{"compound": "Sc2ReOs3", "space_group": "P63/mmc", "method": "PBEsol with the coupling to phonons", "linear specific heat coefficient [mJ/(mol K²)]": 31.98}
{"compound": "Li2ScH4", "space_group": "R-3m", "method": "DFT (r2SCAN)", "mean atomic volume [A^3/atom]": 9.3}
{"compound": "KSbBr4", "space_group": "C2/c", "method": "r2SCAN+rVV10", "net magnetic moment μ [μB per atom]": 0.00}
{"compound": "Pd3Tl2Se2", "space_group": "R-3m", "method": "PET-OMAD", "thermal pressure coefficient at 300 K from a machine-learning potential [MPa/K]": 4.37}
{"compound": "BaPtO2", "space_group": "Cmcm", "method": "DFT (r2SCAN)", "calculated bandgap energy [eV]": 2.31}
{"compound": "demicheleite-(Br) (BiSBr)", "space_group": "Pnma", "lab value": "density = 6.83 g/cm³ (298 K, X-ray)", "method": "rev-vdW-DF2", "volumetric mass density [g/cm3]": 6.47, "decomposition energy ΔE_d (compound minus competing phases) [meV atom⁻¹]": -32}
{"compound": "Li3VS4", "space_group": "P-43m", "method": "r2SCAN, of the electrons alone, at long wavelengths", "real part of the refractive index": 1.750, "birefringence Δn": 0.000}
{"compound": "Zn2ScNbO6", "space_group": "R3", "method": "a switching path (energies and Berry phases in r2SCAN)", "ideal polarisation reversal field [MV/cm]": 4.9}
{"compound": "La3Au", "space_group": "P4/mmm", "method": "DFT (r2SCAN)", "formation enthalpy [eV/atom]": -0.41}
{"compound": "cubic perovskite CsMgF3", "method": "DFT (r2SCAN)", "static ε_r": 7.1}
{"compound": "BeAl2S4", "space_group": "I-4", "method": "hybrid DFT (HSE06)", "ε_∞": 4.62, "lowest zone-center optical phonon frequency [cm^-1]": 168, "highest optical phonon frequency for q → 0 including the nonanalytic term [cm^-1]": 598, "average polar-mode frequency ⟨ω⟩ [cm^-1]": 346}
{"compound": "KTlBr2", "space_group": "P4/mmm", "method": "DFT (LDA)", "formation enthalpy [eV/atom]": -1.25}
{"compound": "CaRh2P2", "space_group": "I4/mmm", "method": "DFT (r2SCAN)", "solar absorption efficiency of a flat surface [%]": 48, "localised surface plasmon Q factor (−ε_1/ε_2) for 532 nm light": 0.00, "reflectivity at 532 nm [%]": 47, "daylight transmittance at a film thickness of 10 nm [%]": 32}
{"compound": "Cs2NbO3F", "space_group": "Cm", "method": "r2SCAN+rVV10", "mean atomic volume [A^3/atom]": 18.2}
{"compound": "Lu2NiPd", "space_group": "P4/mmm", "system": "wavelength: 633, thickness: 10", "method": "DFT (r2SCAN)", "CIE 1976 colour parameter b*": 12, "metric chroma (C*)": 14, "solar absorption efficiency of a flat surface [%]": 37, "daylight transmittance at a film thickness of 10 nm [%]": 48, "width of the spectral range with hyperbolic behavior [eV]": 0.00, "polarised reflectance contrast ΔR at 633 nm [points]": 1}
{"compound": "DyS", "space_group": "Fm-3m", "method": "DFT (r2SCAN)", "remark": "4f moments left out", "net magnetic moment μ [μB per atom]": 0.00}
{"compound": "AcTc4Ga2", "space_group": "Cmmm", "method": "linear response in PBEsol", "electron-phonon interaction constant λ": 0.71}
{"compound": "MgAlB4", "space_group": "P6/mmm", "method": "r2SCAN with the coupling to phonons", "γ (r2SCAN) [mJ/(mol K²)]": 1.88}
{"compound": "Hf4CuP", "space_group": "P4/mcc", "method": "r2SCAN+rVV10", "formation enthalpy [eV/atom]": -0.59}
{"compound": "elpasolite Cs2NaScF6", "system": "temperature: 300", "method": "Boltzmann equation in PET-MAD (on a structure that the potential relaxed and DFT didn't)", "phonon mean free path at which the normalized cumulative κ_L reaches 0.5 (BTE with an MLFF, T = 300 K) [nm]": 24.4}
{"compound": "demicheleite-(Cl) (BiSCl)", "method": "rev-vdW-DF2", "net magnetic moment μ [μB per atom]": 0.00}
{"compound": "AuAlS2", "space_group": "I-42d", "method": "hybrid DFT (HSE06)", "calculated bandgap energy [eV]": 1.91}
{"compound": "wurtzite LiF", "space_group": "P63mc", "lab value": "LiF (cubic, Fm-3m): static permittivity = 8.9", "method": "DFT (r2SCAN)", "static ε_r": 4.2}
{"compound": "Cu2ZnI4", "space_group": "I-42m", "method": "r2SCAN+rVV10", "volumetric mass density [g/cm3]": 5.48, "decomposition energy ΔE_d (compound minus competing phases) [meV atom⁻¹]": 12, "atomization energy per atom [eV/atom]": 2.64}